Computed values

Formula  Space group  Functional  Result  observed
Rb3Mg2Cl7  I4/mmm  r2SCAN+rVV10  D_calc 2.87 g cm⁻³; decomposition energy (negative if stable) -1 meV per atom; atomisation energy per atom 3.59 eV per atom  -
Sr₇Bi₃O₂  I4/mmm  r2SCAN  D_calc 5.82 g cm⁻³; decomposition energy (negative if stable) 59 meV per atom; atomisation energy per atom 3.78 eV per atom; density of states at the Fermi energy 0.34 per eV per atom  -
FeCoB₂  P2₁/m  r2SCAN  D_calc 7.25 g cm⁻³; decomposition energy (negative if stable) 39 meV per atom; atomisation energy per atom 5.66 eV per atom; density of states at the Fermi energy 0.46 per eV per atom  -
MoBe₈Sn₄Si₃P₁₆  I4̄  r2SCAN  D_calc 3.44 g cm⁻³; decomposition energy (negative if stable) 84 meV per atom; atomisation energy per atom 3.96 eV per atom  -
SrTm₂O₄  Pnma  r2SCAN+rVV10  D_calc 8.40 g cm⁻³; decomposition energy (negative if stable) -30 meV per atom  -
Pd₈Au₂Tl  C2/m  r2SCAN  D_calc 13.73 g cm⁻³; decomposition energy (negative if stable) -4 meV per atom; atomisation energy per atom 3.93 eV per atom; density of states at the Fermi energy 0.82 per eV per atom  -
stannite copper magnesium tin selenide  -  r2SCAN  D_calc 5.07 g cm⁻³; atomisation energy per atom 3.47 eV per atom  density 5.188 g/cm³ (tetragonal, polycrystal, directly measured)
Ag₂InGaO₄  P3̄m1  r2SCAN  D_calc 7.23 g cm⁻³; decomposition energy (negative if stable) 49 meV per atom; atomisation energy per atom 4.08 eV per atom  -